r2SCAN+rVV10 predicts that the reaction SiH2(g) → SiH2* (addition to dangling bonds; the Si atom bridges the two sites) at two neighbouring atoms of a step's edge (bare Si and bare Si) on otherwise H-saturated Si(001)(2×1) containing SB steps without rebonding (surface cell area 4.73 nm²) (remark: this method missed its lab check on barriers; a barrierless path may exist; a spin crossing wasn't calculated) has an activation energy of the reverse reaction of 1.32 eV. HSE06-D3(BJ)//r2SCAN+rVV10 gives the reaction O-Mo(NMe2)3* + H2O → O-Mo(NMe2)2(OH)* + HNMe2 (co-reactant's ligand exchange; following O-H* + Mo(NMe2)4 → O-Mo(NMe2)3* + HNMe2; the grafted Mo is bonded to one O of the surface) on α-cristobalite SiO2(101) with 4.9 single Si-OH groups per nm² (surface cell area 1.63 nm²) (remark: r2SCAN+rVV10 missed its lab check on barriers; a lower path may exist; a structure isn't fully relaxed) a ΔE‡_rev (adsorbed products) of 0.39 eV and an overall activation energy, largest rise from any state to a later one, with desorption included of 0.86 eV.